Simulation summary

According to hybrid DFT (HSE06), the F_O–V_La center in hexagonal La2O3 [P-3m1] (charge -3, spin 1/2, on the O site with 4 La at a mean 2.39 Å, about Cs symmetry, nucleus: La with 7 O at 2.31 to 2.72 Å, 3.96 Å from the atom with the most spin, mean of 2 alike) (remark: hardly checked against measurements for such a metal; the orbital term is left out, and may be large; the isotropic part lacks core polarization) has an isotropic HFCC for lanthanum-139 of 17.0 MHz and an anisotropic ¹³⁹La hyperfine coupling constant b (A∥ = a + 2b) of 0.27 MHz.